r2SCAN+D3(BJ) run on Sb2S3 (P21/m) finished: orientationally averaged effective hole mass (harmonic average) = 0.260 m_e, median optical transition energy = 3.106 eV
rev-vdW-DF2 run on BiS2 (C2/m), ε = +1.6% along [001], all other strain components zero finished: orientationally averaged effective hole mass (harmonic average) = 0.318 m_e, strain energy = 0.896 meV per atom, uniaxial stress (+ tensile, − compressive) = 0.831 GPa
r2SCAN run on AgSrTeCl (P4/nmm) finished: orientationally averaged effective hole mass (harmonic average) = 0.568 m_e
r2SCAN run on BiInZn3Se6 (R3), at the lattice parameters of Zn3TlInSe6 finished: orientationally averaged effective hole mass (harmonic average) = 0.680 m_e
r2SCAN run on Ti4Pb2O9F2 (C2/m) finished: orientationally averaged effective hole mass (harmonic average) = 2.116 m_e
r2SCAN run on SrSbAsO6 (P312) (remark: doubtful) finished: orientationally averaged effective hole mass (harmonic average) = 4.428 m_e
LDA run on TiSi2O6 (C2), +3.6% shear strain between [001] and [010] (remark: doubtful) finished: orientationally averaged effective hole mass (harmonic average) = 2.386 m_e
PBEsol run on Rb2SnSb2 (Ibam) finished: orientationally averaged effective hole mass (harmonic average) = 0.821 m_e, Voigt–Reuss–Hill shear modulus = 5.03 GPa, VRH-averaged elastic modulus E = 13.58 GPa, Poisson's ratio (Voigt–Reuss–Hill average) = 0.350, polycrystalline longitudinal elastic wave velocity v_l = 2.285 km s⁻¹